We ran rev-vdW-DF2//r2SCAN+rVV10 on HCl adsorbed on Si(111), with one OH on each top Si atom (coverage 0.87 per nm², intact) (remark: not checked against measurements; partly dissociated, with a bond stretched by over 18%; an idealized termination) and found that its Ead (negative values indicate attraction to the surface) is -0.54 eV.
When an ordered monolayer of the aminosilane C16H21NSi (O-H* + R-SiMe2(NMe2) → O-SiMe2R* + HNMe2, R = biphenyl-4-yl) on α-cristobalite SiO₂(101) slab with a single-silanol surface coverage of 4.9 per nm² (molecular coverage 2.45 nm⁻², 2 per periodic cell) is calculated with rev-vdW-DF2 (remark: not checked against measurements), the ΔE_rxn per molecule (vs uncoated surface + gas, negative if favourable) is -1.29 eV and the areal reaction energy ΔE/A (uncoated surface and gas as reference, ΔE < 0 favorable) is -3.2 eV/nm².
When the gas-phase electron-impact dissociative ionization e + SiHBr → SiBr⁺ + H + 2e is calculated with PBE0-D3(BJ)//ωB97X-D3(BJ) (remark: not checked against measurements), the thermochemical reaction threshold ΔE(0 K) is 10.31 eV.
We ran transition-state theory on optB88-vdW//r2SCAN+rVV10 on 1-octanethiol adsorbed on Mo(110) (clean surface) (supercell area of 1.54 nm²) (remark: not checked against measurements) and found that its Arrhenius Ea for molecular desorption at 250 °C is 2.31 eV, its decadic logarithm of the molecular desorption rate constant in s⁻¹ at 150 °C is -7.7, its decadic logarithm of the molecular desorption rate constant in s⁻¹ at 250 °C is -2.4, its decadic logarithm of the molecular desorption rate constant in s⁻¹ at 350 °C is 1.1 and its decadic logarithm of the molecular desorption rate constant in s⁻¹ at 450 °C is 3.7.
When the BO(a) → B(a) + O(a) dissociation step on the Si-terminated (112) facet of tetragonal MoSi₂ is calculated with harmonic transition-state theory on rev-vdW-DF2 (remark: this method missed its lab check on barriers; the surface itself rearranges; an adsorbed atom has sunk below the surface; a lower path, on which other bonds change too, may exist), the log10 of the reverse rate coefficient in s⁻¹ per surface site at 300 °C, for unit coverages of the reacting species is 0.1.
We ran DFT-r2SCAN on O-vacancy defect in a-In-Ga-Zn-O of metal composition In:Ga:Zn = 2:3:1 (atomic) (EF at the CBM, referenced to ½O₂) (remark: a learned potential made the glass; not checked against measurements) and found that its root-mean-square deviation of the formation energy from its site average, charge +2 is 0.77 eV.
When gaseous ZrF3(OH) (name: trifluoro(hydroxo)zirconium) is calculated with CCSD(T)//ωB97X-D3(BJ) (remark: not checked against measurements), the vertical ionization energy is 12.99 eV, the adiabatic ionization energy (AIE) is 11.88 eV, the EA (adiabatic) is 0.20 eV and the VDE of the anion is 1.44 eV.
When interstitial N₂ in a-InGaZnO with In:Ga:Zn = 1:1:2 (at a void-edge site hosting molecular N₂ at q = 0, neither N coordinated to a metal, EF = EC, N₂ gas reference) is calculated with HISS (remark: a learned potential made the glass; not checked against measurements; without dispersion; one site in one model), the E_f (q = 0) is 1.02 eV.
We ran scalar-relativistic PBE0 on the Cu + La system (two neutral atoms in free space) (unrestricted formalism, lowest electronic state obtained) (remark: unlike r2SCAN's) and found that its number of unpaired electrons (nα − nβ) at r = 0.3 Å is 2, its number of unpaired electrons (nα − nβ) at r = 0.35 Å is 2 and its number of unpaired electrons (nα − nβ) at r = 0.4 Å is 2.
When the reaction Si-H* + RuCp2 → Si-Ru(C5H5)* + CpH (RuCp2 = bis(cyclopentadienyl)ruthenium) on SiC (4H polytype, (0001) surface, one H bound to each top Si) (lateral cell area 0.98 nm², under 10 Pa of gas) is calculated with transition-state theory on ωB97M-V//r2SCAN+rVV10 (remark: r2SCAN+rVV10 missed its lab check on sticking probabilities; a higher saddle may lie on the way; on the hexagonally stacked one of this polytype's two terraces), the common logarithm of the net per-site reaction rate in s⁻¹ at 150 °C, competition from other reactions ignored is -35.1, the common logarithm of the net per-site reaction rate in s⁻¹ at 250 °C, competition from other reactions ignored is -28.3, the common logarithm of the net per-site reaction rate in s⁻¹ at 350 °C, competition from other reactions ignored is -23.6 and the common logarithm of the net per-site reaction rate in s⁻¹ at 450 °C, competition from other reactions ignored is -20.1.
When the gas-phase dissociation AlMe(NEtMe)⁺ → AlMe + NEtMe⁺ (rearranged) is calculated with ωB97M-V//ωB97X-D3(BJ) (remark: not checked against measurements), the ΔE of dissociation at 0 K is 1.65 eV.
We ran scalar-relativistic r2SCAN on the As + Se system (two neutral atoms in free space) (for the lowest state found, signed by the polarity of the selenium end) and found that its μ(R = 0.25 Å) is -0.36 D, its μ(R = 0.3 Å) is 1.15 D, its μ(R = 0.35 Å) is 0.99 D, its μ(R = 0.4 Å) is 0.79 D, its μ(R = 0.45 Å) is 0.48 D and its μ(R = 0.5 Å) is 0.30 D.
We ran a collision-limit estimate on ωB97M-V//PBE0-D3(BJ) with Lindemann falloff on the gas-phase reaction RuOF2 → RuF2 + O (remark: not checked against measurements; a ground state's spin is unsure; spin-orbit coupling is treated only roughly; the products need a change of spin) and found that its log₁₀ kub (s⁻¹), upper bound at T = 300 °C and p(N₂) = 100 Pa is -22.5.
When a Zn atom (bonded to 4 O; to 6 O without the defect; 3.44 Å from the defect) at an O vacancy holding one H (charge -1; as H on metal; the missing O was bonded to 2 In, 1 Ga and 1 Zn; nearest metals In at 2.0 Å, Zn at 2.0 Å, Ga at 2.5 Å, In at 2.6 Å and Zn at 3.1 Å) in amorphous mixed oxide of indium, gallium and zinc in the atomic proportions 1:3:6 is calculated with HSE06 on r2SCAN geometries (remark: such values missed their lab check; a learned potential made the glass; the structure isn't a minimum in HSE06; metals trap two of the electrons, and in HSE06 such forms are almost never as stable as charge +1; includes a lasting rearrangement of the glass), the ⁶⁷Zn quadrupole coupling C_Q (eQV_zz/h) is -17.4 MHz.
When the reaction 1/2 Co2(CO)8(g) → Co(s) + 4 CO(g) is calculated with rev-vdW-DF2 (remark: this method missed its lab check, putting depositions too far uphill), the ZPE-uncorrected reaction energy (electronic energies only) is 3.22 eV, the free energy change of the reaction at 200 °C, 1 bar of each gas is 0.56 eV, the free energy change of the reaction at 300 °C, 1 bar of each gas is 0.05 eV and the free energy change of the reaction at 400 °C, 1 bar of each gas is -0.44 eV.
We ran PBE0-D3(BJ) on the gas-phase reaction InH2(OiPr) → InH2 + OiPr and found that its d_reactant(In-O), leaving ligand is 1.987 angstrom, its total Wiberg-Mayer bond order to the leaving ligand is 0.81, its relaxed force constant of the breaking bond is 292 N/m, its Bader charge of the leaving ligand in the reactant is -0.65 e and its non-ZPE-corrected dissociation energy to fragments in their unrelaxed geometries is 342 kJ/mol.
We ran PBEsol (partly with r2SCAN force constants) + T-matrix and Boltzmann transport on Au on Mg's site in MgO in Fm-3m (charge +1, 2 unpaired electrons, no free-carrier scattering) (remark: the same calculation in r2SCAN missed its lab check on dopants that give free carriers; the defect's scattering is probably a little low; leaves out scattering by the defect's spin or reorientation) and found that its lattice thermal conductivity κL (300 K, 1e17 defects/cm³) is 54.2 W/m·K, its κph (T = 300 K, n_def = 1 × 10¹⁸ cm⁻³) is 53.8 W/m·K, its lattice thermal conductivity at 300 K for a defect concentration of 1 × 10¹⁹ cm⁻³ is 50.6 W/m·K, its phononic thermal conductivity at 300 K with 1 × 10²⁰ defects per cubic centimeter is 37.3 W/m·K and its κL at 300 K with 1 × 10²¹ defects/cm³ is 14.5 W/m·K.
We ran rev-vdW-DF2 on SiClN(C(CH₃)(NCH₃))(CH₃)* → SiN(C(CH₃)(NCH₃))(CH₃)* + Cl* on the Si-terminated IrSi(011) surface (b < a < c) (remark: the saddle has no imaginary mode on a rigid slab) and found that its transition-state Si–Cl bond length for the bond being broken is 2.31 angstrom, its Q_ads^TS (Bader, net) is 0.17 e and its ΔE_ZPE‡ for the forward reaction is -0.02 eV.
We ran RPBE//rev-vdW-DF2 on CH3C(CH2)C(CH3)CH3 adsorbed on Ru(10-11) (remark: the same calculation in rev-vdW-DF2 missed its lab check) and found that its formation energy relative to CH₄(g) and H₂(g) is 5.52 eV.
When In(As) in monoclinic arsenic triselenide in P2₁/c (4e site, 3-fold Se coordination, ⟨d⟩ = 2.42 Å) is calculated with DFT-HSE06 (remark: a charge may not be stable; a lower state may be missing), the trap level Et − Ev (-1/-2) is 1.93 eV and the trap depth Ec − Et (-1/-2) is 0.12 eV.
We ran r2SCAN+rVV10 on polar orthorhombic (Pca21) Hf0.5Zr0.5O2 (clamped to the polar phase's (001) plane at -2% biaxial strain, in its own lowest orientation, one quasi-random Hf16Zr16O64 cell) and found that its unit-cell volume per cation site is 33.47 Å³ and its in-plane film stress, averaged over the two in-plane directions (tensile > 0) is -0.5 GPa.
When an isolated pair of neutral Ca and Ag atoms (lowest electronic state found, classical scattering by the repulsive part of the potential, by centre-of-mass energy) is calculated with scalar-relativistic LDA (remark: not checked against measurements), the momentum-transport cross section for collisions at 100 eV is 4.02 Å², the momentum-transport cross section for collisions at 300 eV is 2.47 Å², the momentum-transport cross section for collisions at 1000 eV is 1.36 Å² and the momentum-transport cross section for collisions at 3000 eV is 0.680 Å².
When the Sr + Hg system (two neutral atoms in free space) (head-on approach along the lowest potential curve found, at the stated c.m. energy) is calculated with scalar-relativistic PBE0 (remark: not checked against measurements), the closest-approach distance at 1000 eV is 0.724 angstrom and the closest-approach distance at 3000 eV is 0.526 angstrom.
We ran RPBE//rev-vdW-DF2 on adsorbed SiH on the (111) surface of nickel (A = 0.85 nm²) (remark: not checked against measurements; at best metastable in rev-vdW-DF2; lies above a mixture of thinner and denser layers in rev-vdW-DF2) and found that its mean reaction energy per adsorbate for forming the adlayer from SiH₄(g) and H₂(g), at 16.5 nm⁻² is 0.02 eV.
When the elementary step MoO(OH)Br₂* + H* → MoOBr₂* + H₂O* on β-Mo₂N(001) with mixed Mo/N termination is calculated with optB88-vdW//rev-vdW-DF2 (remark: the same calculation in rev-vdW-DF2 missed its lab check; the saddle is only one stage's, and another may be higher; DFT didn't follow the whole path), the transition-state energy relative to the separately adsorbed reactants is 1.98 eV.
When the gas-phase dissociation InMeI2 → InI2 + CH3 is calculated with ωB97M-V//ωB97X-D3(BJ) (remark: not checked against measurements), the 0 K bond dissociation energy is 2.55 eV.
We ran scalar-relativistic MP2 on an isolated pair of neutral Li and Cs atoms (lowest electronic state found, classical scattering by the repulsive part of the potential, by centre-of-mass energy) (remark: not checked against measurements; less sure, as one determinant describes the pair poorly) and found that its momentum-transport cross section for collisions at 100 eV is 2.57 Å², its momentum-transport cross section for collisions at 300 eV is 1.29 Å², its momentum-transport cross section for collisions at 1000 eV is 0.529 Å² and its momentum-transport cross section for collisions at 3000 eV is 0.208 Å².
When the reaction Ti* + 4 F* + 3 SiCl4(g) → Ti vacancy + TiFCl3(g) + 3 SiFCl3(g) at a top Ti atom (originally bonded to 4 O and 2 F) on anatase TiO₂(101) fluorinated to 10.3 F per nm² (cell area 1.16 nm²) is calculated with rev-vdW-DF2//r2SCAN+rVV10 (remark: r2SCAN+rVV10 missed its lab check on which materials etch), the overall reaction energy, normalised to the number of atoms removed is 2.12 eV.
When Cr(CO)₆ adsorbed on the hydroxylated monoclinic HfO₂ (1̄11) surface (2.3 terminal OH/nm² and 2.3 bridging OH/nm²) (molecular adsorbate, areal density 0.76 nm⁻²) is calculated with HSE06-D3//r2SCAN+rVV10 (remark: not checked against measurements; a bond of the surface opens), the Ead (negative values indicate attraction to the surface) is -1.18 eV.
When Niᵢ in beta-gallium oxide (at the energy minimum of the migration path) is calculated with DFT-HSE06 (remark: a rival form or path lies close; not checked against measurements), the relaxation volume (charge state +1, electron reservoir at the VBM) is 10.8 Å³ and the relaxation volume for q = +1, EF at the CBM is 18.2 Å³.
We ran HSE06 (relaxed in HSE06) on Cl_i in amorphous InGaZnO₄ generated with a cooling rate of 3 K/ps (at a site where it relaxes in charge state -1 to a chloride ion with one Cl–Zn bond of 2.56 Å and two Cl–In bonds of 2.62 and 3.00 Å, Fermi level at the CBM, relative to ½Cl₂) (remark: a learned potential made the glass; not checked against measurements; one site in one model) and found that its E_f (q = -1) is -0.51 eV.
We ran DFT-r2SCAN on a Hᵢ-O(Se) pair in 2H-tungsten diselenide in P6₃/mmc (2H phase, at the experimental lattice parameters, q = -1) and found that its avg. Bader charge (3 W sites, 2.6 Å from defect center) is 1.14 e, its avg. Bader charge (6 Se sites, 3.2 Å from defect center) is -0.58 e, its avg. Bader charge (3 Se sites, 3.5 Å from defect center) is -0.57 e, its QTAIM charge of a single Se atom 3.8 Å away from the defect centre is -0.53 e, its QTAIM charge of a single W atom 4.2 Å away from the defect centre is 1.10 e and its QTAIM charge of a single W atom 5.4 Å away from the defect centre is 1.09 e.